- Zn replacing Ni at a (110) twin boundary in NiSi (MnP-type), 2.94 solute atoms per nm²: DFT-r2SCAN (remark: the solute changed the boundary's structure) d_min(Zn-Si) 2.43 Å, d_min(Zn-Ni) 2.56 Å, Bader charge on the zinc solute 0.23 e, Δδ_n (normal expansion, relative to clean GB) 0.13 Å
- Zn substituting for Co at the Σ11 (113)[1-10] symmetric tilt grain boundary in fluorite CoSi2, 2.13 solute atoms per nm²: DFT-r2SCAN d_min(Zn-Si) 2.44 Å, d_min(Zn-Co) 2.60 Å, Δδ_n (normal expansion, relative to clean GB) 0.16 Å